Simulation summary

| Crystal | Symmetry | System | Method | Remark | Result |
|---|---|---|---|---|---|
| binding of Br⁻ to [Sr(H2O)9]²⁺ in water to give [SrBr(H2O)6]⁺ and 3 H2O | - | - | PBE0-D3(BJ)/SMD//B3LYP-D4 with no outer waters | the same calculation in ωB97M-V/SMD missed its lab check; the method's mean absolute error on like measurements is 10.0 log units | log10 of the binding constant at 25 °C 3.7 |
| β-Si3N4(0001) with surface densities of 6.0 nm⁻² for NH2 and 6.0 nm⁻² for NH | - | band of the scissor of NH2 bonded to Hf and Si (2 modes per cell) at the reacting site after the step N-H* + N-Hf(NH2)3* → (N)2Hf(NH2)2* + NH3 (earlier: HfCl4 binds at N-H and loses Cl as HCl, then NH3 replaces the grafted group's Cl with NH2, releasing HCl (three times)), 1.5 nm² surface cell | r2SCAN+rVV10 | such values missed their lab check in r2SCAN+rVV10; the product may have lower forms | harmonic wavenumber (intensity-weighted mean) 1559 cm-1; harmonic wavenumber with D in place of H 1157 cm-1 |
| an extra C atom in amorphous W2N | - | in one cell, at the most stable site, with nearby atoms W 2.11, W 2.14, W 2.15, W 2.21, W 2.21, W 2.21 Å away, without zero-point energy | r²SCAN | not checked against measurements; the glass itself settled at a site, which makes this unsure; a most stable site has a host atom moved to another place, and a lower one may have been missed; a learned potential made the glass | solution energy at the most stable site (per atom, from diamond) -0.86 eV |
| a-SiO2 surface with OH coverage of 4.1 nm⁻² | - | etch step (*O)SiF3 + FNO(g) → *ONO + SiF4(g) (FNO breaking the last Si-O back bond; once the site has reacted with 2 HF), at the silicon atom originally bound to fluorine at 1.56, 1.57 and 1.57 Å and to oxygen at 1.60 Å, with the 1.60 Å bond being cleaved, 1.45 nm² slab model | HSE06-D3(BJ)//r2SCAN+rVV10 with a ωB97M-V cluster correction | r2SCAN+rVV10 missed its lab check on barriers; a lower path may exist; one patch of a glass that a learned potential made; one site of one small amorphous model; the surface is metastable, as it has a lower form | transition-state energy (relative to the separated reactants) 0.03 eV |
| initially unpassivated 4H-SiC(11-20) with 29.8 nm⁻² adsorbed O | - | removal of one surface atom as SiO(g), 1.07 nm² supercell | rev-vdW-DF2//r2SCAN+rVV10 | not checked against measurements; a rebuilt layer, which a real surface needn't reach; an upper bound | removal energy (at the easiest site found, with any ligands taken from the surface) 5.43 eV |
| single Cu adatom at a close-packed step of Au(100) | - | - | transition-state theory on PBEsol with r2SCAN+rVV10's prefactor | the same calculation in r2SCAN+rVV10 missed its lab check on barriers | rate per path of hopping on the terrace (25 °C) 0.0095 s⁻¹; rate per path of hopping on the terrace (100 °C) 8.3 s⁻¹; rate per path of hopping on the terrace (250 °C) 19000 s⁻¹; rate per path of hopping on the terrace (400 °C) 1.4e+06 s⁻¹ |
| a-InZnO (In:Zn = 1:2) | - | Zn atom (bonded to 4 O; 3.46 Å from the defect) at interstitial H (charge +1; as a hydroxyl; nearest metals Zn at 2.5 Å, In at 2.6 Å, Zn at 2.6 Å, Zn at 2.6 Å and In at 3.0 Å) | r²SCAN | such values missed their lab check; a learned potential made the glass; includes a lasting rearrangement of the glass | quadrupole coupling C_Q of ⁶⁷Zn -20.8 MHz; field-gradient asymmetry η 0.76 |
| (111) face of bare silver | - | ordered monolayer of the carboxylic acid C12H24O2 (R-COOH → RCOO* + ½ H2, R = undecyl), areal density 4.63 nm⁻², 1-molecule supercell | optB88-vdW on rev-vdW-DF2 geometries | not checked against measurements; noisy by about 0.05 eV | work function of the uncoated surface 4.80 eV |
| In-Ga-Zn oxide (amorphous, 2:1:1 metal atomic ratio) | - | Ga atom (bonded to 5 O and 1 H; to 5 O without the defect; 1.89 Å from the defect) at interstitial H (charge -1; as H on metal; nearest metals In at 1.8 Å, Ga at 1.9 Å, Ga at 2.7 Å, Ga at 3.2 Å and In at 3.2 Å) | HSE06 on r2SCAN geometries | such values missed their lab check; a learned potential made the glass; the structure isn't a minimum in HSE06; usually not the lowest form at this charge; includes a lasting rearrangement of the glass | quadrupole coupling C_Q of ⁷¹Ga 6.8 MHz |
| aqueous conversion of [TiO(C4H6O5)(H2O)4]²⁺ (distorted octahedral, singlet, ligand bound by 1 carboxyl O, protonated at alcohol O and carboxyl O ×2) to [Ti(C4H4O5)(H2O)4]²⁺ (octahedral, singlet, ligand bound by 1 alcohol O and 1 carboxyl O, protonated at carboxyl O) | - | balanced by liquid water; ligand, in any protonation state: L-malate | r2SCAN-D4/SMD//B3LYP-D4 with no outer waters | not checked against measurements | standard Gibbs energy change at 25 °C -25.4 kJ/mol |
| amorphous In-Ga oxide (In:Ga = 2:1) | - | O atom (neighbours Ga at 1.86 Å (which has 4 O), In at 2.16 Å (6 O), In at 2.16 Å (6 O)), defect-free, quenched sample 1, rearranged to a lower form, 1 eV broadening, energy scale calibrated to ZnO's measured peak | r2SCAN with a full core hole | such values missed their lab check; a learned potential made the glass | onset of the O K-edge absorption (where the cross-section reaches 0.25 Mb) 531.44 eV; centroid of the O K-edge absorption (over 528 to 548 eV) 538.79 eV; peak energy of the O K-edge absorption (1st of 5 peaks) 533.1 eV; peak energy of the O K-edge absorption (2nd of 5 peaks) 538.0 eV; peak energy of the O K-edge absorption (3rd of 5 peaks) 541.0 eV; peak energy of the O K-edge absorption (4th of 5 peaks) 543.7 eV |
| wurtzite ZnO | P63mc | N on O's site next to interstitial H, net spin 1 μB at charge +1 and 0 μB at charge 0, in a metastable form at charge +1 | HSE06 + one-dimensional multiphonon theory | from an extrapolated curve; such values missed their lab check badly, and real capture can be far faster | direct multiphonon capture cross-section at 300 K (hole capture at charge 0) 1.7e-15 cm²; direct multiphonon capture cross-section at 150 K (hole capture at charge 0) 4.7e-16 cm²; direct multiphonon capture cross-section at 450 K (hole capture at charge 0) 3e-15 cm²; direct multiphonon capture coefficient at 300 K (hole capture at charge 0) 1.5e-08 cm³/s; activation energy of the capture cross-section near 300 K (hole capture at charge 0) 0.04 eV |
| Mg in place of one Si atom 5.4 Å below the Sc-terminated ScSi(010) surface | - | axes c < a < b | rev-vdW-DF2 | this method missed its lab check on pure metals | substitution energy (Mg taken from solid Mg, Si returned to solid Si) 2.42 eV |
| a-GaZnO (Ga:Zn = 5:1) | - | H atom (neighbours Ga at 1.55 Å (which has 3 O), Zn at 1.93 Å (4 O), Zn at 2.15 Å (4 O); nearest O at 2.33 and 2.37 Å) at an O vacancy with one H 3.9 Å away (charge -1; as H on metal; the missing O was bonded to 2 Ga and 2 Zn; the metals nearest to the vacant site are Ga at 1.4 Å, Ga at 1.7 Å, Ga at 2.1 Å, Ga at 3.0 Å and Ga at 3.6 Å) | r²SCAN | such values missed their lab check, which had only other elements; a learned potential made the glass; metals trap two of the electrons | quadrupole coupling C_Q of ²H 0.085 MHz; field-gradient asymmetry η 0.24 |
| SiF4* → SiF3* + F* on Si-terminated IrSi(011) (b < a < c) with 15.3 Si nm⁻² preadsorbed | - | supercell area of 1.57 nm² | rev-vdW-DF2 | this method missed its lab check on clean surfaces' barriers; the surface itself rearranges; the layer is metastable; DFT didn't follow the whole path | activation barrier from the adsorbed reactant 0.68 eV; reverse activation barrier from the separately adsorbed products 1.95 eV; energy of the transition state relative to the gas-phase reactant 0.44 eV |
| bare Si(100)-p(2×2) surface with asymmetric dimers | - | one impact of a neutral 25 eV Ne atom, θi = 0° from the normal, aim point 0.1 Å off the topmost Si, impact parameter b = 0.10 Å (top Si) and 1.82 Å (Si, 1.4 Å deep), T_slab = 0 K, depth = 0 at the topmost host atom, positive downward | r2SCAN molecular dynamics | one trajectory, not a mean | distance from the projectile to its nearest atom (at 52.3 fs) 3.42 Å |